{"compound": "a-InGaO (In:Ga = 1:5)", "system": "O atom (bonded to 3 Ga; 2.61 Å from the defect) at interstitial H (charge -1; as H on metal; nearest metals Ga at 1.5 Å, Ga at 2.7 Å, Ga at 2.8 Å, Ga at 2.9 Å and Ga at 3.1 Å)", "method": "HSE06 on r2SCAN geometries", "remark": "such values missed their lab check; a learned potential made the glass; usually not the lowest form at this charge", "¹⁷O quadrupole coupling constant (C_Q) [MHz]": 6.12}
{"compound": "6-layer stack of BN in Ab Bc Ca Ab Ca Ab stacking", "system": "site order: bottom to top, uppercase = anion", "method": "r2SCAN+rVV10", "remark": "not checked against measurements", "valence band maximum at the K point with respect to the top-surface vacuum level [eV]": -5.729, "projected weight of the highest-energy valence band state on layer 1 from the bottom [%]": 100, "projected weight of the highest-energy valence band state on layer 2 from the bottom [%]": 0.00, "projected weight of the highest-energy valence band state on layer 3 from the bottom [%]": 0.00, "projected weight of the highest-energy valence band state on layer 4 from the bottom [%]": 0.00, "projected weight of the highest-energy valence band state on layer 5 from the bottom [%]": 0.00}
{"compound": "gas-phase abstraction reaction of F atoms with Al(CH3)3 to give Al(CH2)(CH3)2 and HF", "method": "CCSD(T)//ωB97X-D3(BJ)", "reaction enthalpy ΔHr (298 K) [kJ mol⁻¹]": -158.3}
{"compound": "amorphous 10:1:1 indium-gallium-zinc oxide", "system": "O atom (bonded to 3 In and 1 Zn; 3.90 Å from the defect) at an O vacancy holding two H (charge +2; as one H on metal and a hydroxyl; the missing O was bonded to 2 Ga and 1 Zn; nearest metals Ga at 1.8 Å, Zn at 1.9 Å, Ga at 2.8 Å, Ga at 3.2 Å and In at 3.5 Å)", "method": "LAK on r2SCAN geometries", "remark": "such values missed their lab check; a learned potential made the glass", "¹⁷O quadrupole coupling constant (C_Q) [MHz]": 3.59}
{"compound": "amorphous In-Ga oxide (In:Ga = 1:1)", "system": "O atom (bonded to 3 Ga; 3.98 Å from the defect) at interstitial H (charge -1; as H on metal; nearest metals Ga at 1.5 Å, Ga at 1.7 Å, Ga at 2.9 Å, In at 3.0 Å and In at 3.3 Å)", "method": "LAK on r2SCAN geometries", "remark": "such values missed their lab check; a learned potential made the glass; usually not the lowest form at this charge", "¹⁷O quadrupole coupling constant (C_Q) [MHz]": 4.29}
{"compound": "the aqueous cleavage of the Si-C bond of Si(CH3)(OH)2-CH3 (a cluster model of a low-k organosilicate) by water", "system": "3 further explicit waters, in pure water, dissociative path", "method": "PBE0-D3(BJ)/SMD//B3LYP-D4", "remark": "this method missed its lab check; the change with temperature is unreliable", "decadic logarithm of the Eyring–Polanyi rate per bond in s⁻¹ at 80 °C in neat water": -16.6, "decadic logarithm of the Eyring–Polanyi rate per bond in s⁻¹ at 160 °C in neat water": -12.8}
{"compound": "hydroxylated monoclinic HfO2(-111), with 2.3 terminal OH and 2.3 bridging OH per nm²", "system": "C atom (bonded to 3 H and N; one of 4 alike) of intact adsorbed Mo(NtBu)2(NMe2)2, coverage 0.57 per nm²", "method": "r2SCAN on r2SCAN+rVV10 geometries", "C Bader charge (ground state) [e]": 0.33, "Bader charge on core-ionised C, counting the hole's positive charge [e]": -0.78, "gain in QTAIM electron population of the adsorbate due to the core hole (exaggerates the charge transfer)": 0.14, "full span of initial-state C 1s XPS shifts within the set of like atoms (highest − lowest) [eV]": 0.08}
{"compound": "O vacancy holding one H in amorphous Sn-Zn oxide (Sn:Zn = 1:1)", "system": "site average, EF at the conduction-band edge, referenced to ½O2 and ½H2", "method": "HSE06 (relaxed in HSE06)", "remark": "a learned potential made the glass; not checked against measurements", "formation energy of the defect in the +1 charge state [eV]": 3.01}
{"compound": "the reaction CCCHCHO* → CCCHCO* + H* on Rh(100)", "method": "r2SCAN+rVV10//rev-vdW-DF2", "remark": "not checked against measurements", "energy of reaction with all species adsorbed separately [eV]": -0.02}
{"compound": "aqueous cleavage of the Si-O bond of Si(OSiH3)2(O⁻)-OSiH3 (a cluster model of SiO2 in an alkali) by HF2⁻", "system": "3 extra explicit H2O, [etchant] = 1 M, associative pathway", "method": "LC-ωPBE-D3(BJ)/SMD//B3LYP-D4", "remark": "this method missed its lab check; continuum solvation is poor at so high a charge", "Gibbs free energy of association of the separated reactants into the reactant complex at 25 °C [kJ mol⁻¹]": -0.6, "G_rel of the 1st TS (forming Si–F bond, 25 °C, zero at separated reactants) [kJ mol⁻¹]": 22.1, "Gibbs free energy of the intermediate (adduct) relative to the separated reactants at 25 °C [kJ mol⁻¹]": -1.0, "Gibbs free energy of TS2 (Si–O bond cleavage) relative to the separated reactants at 25 °C [kJ mol⁻¹]": 51.9, "product-complex free energy at 25 °C, referenced to the free reactants [kJ mol⁻¹]": 11.7}
{"compound": "Ce-doped antipolar orthorhombic Pbca HfO2 with 12.5% of the cation sites occupied by Ce", "system": "Hf28Ce4O64 SQS supercell, one configuration, matched to the polar phase's (001) plane at +2% biaxial strain, own lowest-energy orientation", "method": "HSE06 on r2SCAN+rVV10 geometries", "remark": "not checked against measurements", "theoretical band gap Eg (counting any defect levels) [eV]": 3.9}
{"compound": "wurtzite AlN", "space_group": "P63mc", "system": "Ca on Al's site next to a vacancy of Al, net spin 0 μB at charge 0 and 1 μB at charge -1", "method": "HSE06", "acceptor level (0/−) above Ev [eV]": 2.07, "acceptor level (0/−) below Ec [eV]": 3.52}